Calculations on GaAl2P3 [Cc] with DD-RSH-CAM with spin-orbit coupling yield a calculated DD-RSH-CAM minimum direct gap minus fundamental gap of 0.36 eV. With r2SCAN, with a whole hole, we obtain for La₄NCl₅ [C2/m, no. 12] an absorption cross-section at the first N K-edge peak with a full core hole of 1.034 Mb, a position of the lowest-energy peak in the nitrogen K-edge X-ray absorption spectrum calculated with a full 1s core hole of 397.35 eV, a position of the first maximum in the first derivative of the full-core-hole N K-edge XAS spectrum of 396.7 eV and a photon energy of the most intense N 1s NEXAFS resonance with a full core hole of 400.3 eV. When ZnGa2O4 (Fd-3m) is measured, the thermal conductivity is 22.13 W/(m K) (spinel, single crystal, 298 K). With Boltzmann equation in the hybrid HSE06, we obtain for ZnGa₂O₄ spinel a coherence (tunnelling) conductivity normalised to total κL at 300 K (HSE06 + BTE) of 3.16 %, a lattice thermal conductivity anisotropy ratio κ_max/κ_min at 300 K (BTE, HSE06) of 1.00, a HSE06 Boltzmann-transport lattice thermal conductivity κl along the poorest-conducting direction at 300 K of 23.29 W/(m·K), an average phonon linewidth-to-frequency ratio at 300 K from the Boltzmann transport equation with HSE06 of 1.59 %, a mean phonon thermal conductivity at 300 K from Boltzmann transport with the HSE06 hybrid functional of 23.29 W/(m·K) and an isotropically averaged κph for 20 nm grains at 300 K at the HSE06 level of 5.06 W/(m·K). With r2SCAN, we obtain for the Zr₂FeNi₆(001) surface [C2/m, no. 12] a surface energy σ of 2.22 J m-2. With HSE06, we obtain for IrN2 [P21/c] a calculated minimum vertical gap between the valence and conduction bands of 1.75 eV. Calculations on Cu₂MgSiTe₄ [I4̄2m, no. 121] with strained cells' levels (r2SCAN, without spin-orbit coupling) yield an electron deformation potential of 3.3 eV. With HSE06, we obtain for Ga₃O₃(PO₄) [R3m, no. 160] a calculated minimum vertical gap between the valence and conduction bands of 5.51 eV. Calculations on Sc5Se8 [C2/m] with r2SCAN+rVV10 yield a magnetic moment of 0.00 μB/atom. With r2SCAN, from the optical spectrum, we obtain for Zr₅Rh₂ [C2/c, no. 15] an intraband plasma frequency of 1.89 eV. Calculations on Cu₂CdGeTeSe₃ [Cm, no. 8] with r2SCAN yield a ρ of 5.75 g/cm^3, a formation energy with respect to competing phases of 17 meV per atom and an energy of cohesion of 3.18 eV per atom. Calculations on CdInAsS [P3m1, no. 156] with r2SCAN+rVV10 yield a formation energy of -0.55 eV per atom. With r2SCAN+U, we obtain for modified pyrochlore RbNiCrF₆ [Imma, no. 74] a formation energy of -2.85 eV per atom. Calculations on YMg₂In₃ [Cmmm, no. 65] with r2SCAN yield a ρ of 5.66 g/cm^3, a formation energy with respect to competing phases of 15 meV per atom and a DOS at the Fermi level of 0.38 per eV per atom. With r2SCAN, we obtain for the Mg₂InTaO₆(0001) surface [R3, no. 146] (remark: may be polar) a surface energy σ of 1.38 J m-2. Calculations on K₂NaInSb₂ [Cmce, no. 64] with HSE06 yield a calculated minimum vertical gap between the valence and conduction bands of 1.20 eV. With phonons alone in r2SCAN, at 300 K, we obtain for Pr2GeAs [Cmcm] a r2SCAN electron mean free path at 300 K, including any spin-orbit correction of 6.2 nm and a phonon-limited electrical resistivity at 300 K (r2SCAN, including any spin-orbit correction) of 68.53 uOhm cm.